An O atom (in CO; bonded to C; one of 2 alike) of the adsorbed product of the step Co(C5H5)(CO)* → Co(C5H5)* + CO* (earlier: CoCp(CO)2 dissociates at its bond to CO) on bare Rh(111) slab (coverage 1.01 per nm²) was studied in PBEsol ΔSCF on r2SCAN+rVV10 geometries (remark: its lab check passed, but had no case like this; may be in another magnetic state; the product may have lower forms), where its core-level O 1s binding energy (from the Fermi level, calibrated to one measured line) equals 530.50 eV.

A surface O atom (bonded to 2 Hf, and to Si of the adsorbate; 0.1 Å above the adsorbate-free surface's top heavy atom; one of 2 alike) beside the adsorbed product of the step SiCl3* → SiCl2* + Cl* (earlier: Si2Cl6 dissociates at its bond to SiCl3; SiCl3 = trichlorosilyl) on clean (-111)-oriented monoclinic HfO₂ surface (coverage 0.76 per nm²) was studied in HSE06 ΔSCF on r2SCAN+rVV10 geometries (remark: its lab check passed, but had no case like this; the product may have lower forms), where its core-level O 1s binding energy (from the vacuum level of the adsorbate-free surface, calibrated to one measured line) equals 536.78 eV and its core-level O 1s binding-energy shift (relative to the substrate's own line) equals 1.30 eV.

An O atom (in C4H13N2OSi; bonded to H and Si; accepting an H bond from O, donating an H bond to O) of the adsorbed product of the step O-SiH(NMe2)2* + H2O2 → O-Si(NMe2)2(OH)* + H2O (earlier: SiH(NMe2)3 binds at O-H and loses NMe2 as HNMe2) on α-cristobalite SiO2(101) with 4.9 single silanols per nm² (coverage 0.61 per nm²) was studied in r2SCAN ΔSCF on r2SCAN+rVV10 geometries (remark: its lab check passed, but had no case like this; the product may have lower forms), where its core-level O 1s binding energy (from the vacuum level of the adsorbate-free surface, calibrated to one measured line) equals 538.54 eV, its core-level O 1s binding-energy shift (relative to the substrate's own line) equals 0.56 eV, its initial-state part of the O 1s shift (relative to the substrate's own line) equals 0.26 eV and its final-state (screening) part of the O 1s shift (relative to the substrate's own line) equals 0.30 eV.

Within HSE06 ΔSCF on r2SCAN+rVV10 geometries, a surface O atom (bonded to 2 Ga; accepting an H bond from N, accepting an H bond from O; 1.7 Å below the adsorbate-free surface's top heavy atom) beside reacted HfCp(NMe2)3 (turned into C11H25HfN3 (with H2 from the slab, on O)) on hydroxyl-terminated beta-Ga₂O₃ (010) surface carrying 5.8 OH/nm² at terminal sites and 5.8 OH/nm² at bridging sites (coverage 0.73 per nm²) (remark: its lab check passed, but had no case like this; other products may be lower) is found to have a core-level O 1s binding energy (from the vacuum level of the adsorbate-free surface, calibrated to one measured line) of 534.75 eV and a core-level O 1s binding-energy shift (relative to the substrate's own line) of -1.00 eV.

A surface O atom (bonded to 2 Zr, and to W of the adsorbate; 0.2 Å above the adsorbate-free surface's top heavy atom) beside reacted WCl6 (split into Cl5W (on O and Zr) and Cl (on Zr)) on clean (-111)-oriented monoclinic ZrO₂ surface (coverage 0.75 per nm²) was studied in PBEsol ΔSCF on r2SCAN+rVV10 geometries (remark: its lab check passed, but had no case like this; other products may be lower; less sure, as electrons probably drifted into a level that the hole pulls down), where its core-level O 1s binding energy (from the vacuum level of the adsorbate-free surface, calibrated to one measured line) equals 536.96 eV and its core-level O 1s binding-energy shift (relative to the substrate's own line) equals 1.62 eV.

Within r2SCAN ΔSCF on r2SCAN+rVV10 geometries, a surface O atom (bonded to Zn, and to Si of the adsorbate; accepting an H bond from O; 0.6 Å above the adsorbate-free surface's top heavy atom) beside reacted SiH2Cl2 (split into ClH2Si (on O) and Cl (on Zn)) on hydroxylated (0001) surface of wurtzite ZnO with 5.6 bridging OH groups per nm² (coverage 0.92 per nm²) (remark: its lab check passed, but had no case like this; the slab has an unscreened polarization field; the slab's own field lowers the top's lines by roughly 0.2 eV against the substrate's; other products may be lower) is found to have a core-level O 1s binding energy (from the vacuum level of the adsorbate-free surface, calibrated to one measured line) of 533.96 eV, a core-level O 1s binding-energy shift (relative to the substrate's own line) of 0.68 eV and an initial-state part of the O 1s shift (relative to the substrate's own line) of -0.28 eV.

An O atom (bonded to C, and to La of the surface; accepting an H bond from O) of intact adsorbed acetylacetone (enol) on hydroxylated hexagonal La2O3(0001), with 10.0 OH per nm² (coverage 0.83 per nm²) was studied in r2SCAN ΔSCF on r2SCAN+rVV10 geometries (remark: its lab check passed, but had no case like this; one of several forms of this termination; the surface is metastable, as it has a lower form; at best metastable, as a reacted form is lower; a bond of the surface opens; a little less sure, as it converged slowly), where its core-level O 1s binding energy (from the vacuum level of the adsorbate-free surface, calibrated to one measured line) equals 534.45 eV.

A surface O atom (bonded to H and Al, and to Si of the adsorbate; accepting an H bond from O, donating an H bond to Cl; 0.2 Å above the adsorbate-free surface's top heavy atom) beside reacted SiMe3Cl (split into C3H9Si (on O) and Cl (on Al)) on hydroxylated α-Al₂O₃(1-102) substrate with 4.1 × 10¹⁴ terminal and 4.1 × 10¹⁴ bridging OH groups per cm² (coverage 0.82 per nm²) was studied in r2SCAN ΔSCF on r2SCAN+rVV10 geometries (remark: its lab check passed, but had no case like this; other products may be lower), where its core-level O 1s binding energy (from the vacuum level of the adsorbate-free surface, calibrated to one measured line) equals 537.90 eV, its core-level O 1s binding-energy shift (relative to the substrate's own line) equals 2.08 eV, its initial-state part of the O 1s shift (relative to the substrate's own line) equals 1.71 eV and its final-state (screening) part of the O 1s shift (relative to the substrate's own line) equals 0.37 eV.

An O atom (in C5O5W; bonded to C, and to 3 Ta of the surface; one of 3 alike) of reacted W(CO)6 (split into C5O5W (on Ta) and CO (on Ta)) on bare Ta(110) (coverage 0.81 per nm²) was studied in PBEsol ΔSCF on r2SCAN+rVV10 geometries (remark: its lab check passed, but had no case like this; other products may be lower), where its core-level O 1s binding energy (from the Fermi level, calibrated to one measured line) equals 532.25 eV.

Within HSE06 ΔSCF on r2SCAN+rVV10 geometries, an O atom (bonded to C and Si, and to Ge of the surface) of intact adsorbed Si(OEt)4 on clean Ge(100)-p(2×2) with buckled dimers (coverage 0.78 per nm²) (remark: its lab check passed, but had no case like this) is found to have a core-level O 1s binding energy (from the vacuum level of the adsorbate-free surface, calibrated to one measured line) of 537.90 eV.

An O atom (in C4H11O3P; bonded to H and P; donating an H bond to Cl; one of 2 alike) of reacted BuPO3H2 (bonded to the surface, from which Cl came loose) on 2×1-reconstructed Si(100) slab with both atoms of every dimer singly Cl-terminated (coverage 0.42 per nm²) was studied in HSE06 ΔSCF on r2SCAN+rVV10 geometries (remark: its lab check passed, but had no case like this; other products may be lower), where its core-level O 1s binding energy (from the vacuum level of the adsorbate-free surface, calibrated to one measured line) equals 539.02 eV.

Within r2SCAN ΔSCF on r2SCAN+rVV10 geometries, a surface O atom (bonded to H and 3 Ta; 2.6 Å below the adsorbate-free surface's top heavy atom) beside the adsorbed product of the step O-H* + O-Ta(NtBu)(NEt2)2* → (O)2Ta(NtBu)(NEt2)* + HNEt2 (earlier: Ta(NtBu)(NEt2)3 binds at O-H and loses NEt2 as HNEt2) on OH-terminated amorphous Ta₂O₅ (4.7 OH nm⁻²) (coverage 0.79 per nm²) (remark: its lab check passed, but had no case like this; one small patch, and a learned potential made the glass; the surface is metastable, as it has a lower form; the product may have lower forms) is found to have a core-level O 1s binding energy (from the vacuum level of the adsorbate-free surface, calibrated to one measured line) of 536.63 eV, a core-level O 1s binding-energy shift (relative to the substrate's own line) of 1.40 eV, an initial-state part of the O 1s shift (relative to the substrate's own line) of 0.55 eV and a final-state (screening) part of the O 1s shift (relative to the substrate's own line) of 0.85 eV.

Within PBEsol ΔSCF on r2SCAN+rVV10 geometries, an O atom (bonded to C and Ti, and to Cu of the surface; one of 2 alike) of intact adsorbed Ti(OMe)4 on bare Cu(111) slab (coverage 1.14 per nm²) (remark: its lab check passed, but had no case like this) is found to have a core-level O 1s binding energy (from the Fermi level, calibrated to one measured line) of 531.69 eV.